DFT results

We ran r2SCAN+rVV10 on Tl2CsSbBr6 (space group R3) and found that its calculated bandgap is 3.0 eV. When Ir2La2Si2B (space group C2/m) is calculated with r2SCAN, the ωp is 2.56 eV, the RMS Fermi velocity is 3.73 ×10⁵ m/s, the ρλ is 30.8 ×10⁻¹⁶ Ω m², the lowest free-carrier plasma energy is 1.69 eV, the plasma frequency along the direction where it is highest is 3.13 eV and the ρλ product along the best axis is 20.4 ×10⁻¹⁶ Ω m². When Pd4Sr2Ge3Si (space group P-4m2) is calculated with r2SCAN (remark: metallic, and in good metals electrons carry most of the heat), the Pugh ratio (K/G) is 2.63, the vl is 4.40 km/s, the transverse speed of sound is 2.21 km/s, the average acoustic velocity is 2.48 km/s, the Debye temperature TD is 274 K and the minimum lattice contribution to the thermal conductivity is 0.68 W m⁻¹ K⁻¹. When ZnFe2Hf2 (space group Immm) is calculated with r2SCAN, the nearest-neighbour spacing d(Fe–Fe) is 2.23 angstrom, the shortest Fe–Zn bond length is 2.51 angstrom and the shortest Hf–Fe bond length is 2.72 angstrom.